DFT results

## hydroxylated (101) face of α-cristobalite SiO2 with 4.9 OH nm⁻² present as single silanols, band of the rock of CH3 bonded to Al (mixed with the motion of the slab's own bonds; 2 modes per cell) at the reacting site after the step O-SiMe3* + AlMe2(OiPr) → O-AlMe(OiPr)* + SiMe4 (earlier: SiMe3(NMe2) binds at O-H and loses NMe2 as HNMe2), 1.6 nm² cell
r²SCAN+rVV10 results
remark: such values missed their lab check in r2SCAN+rVV10; the product may have lower forms; less sure, as it couples to atoms that were held
intensity-weighted mean harmonic frequency: 651 cm-1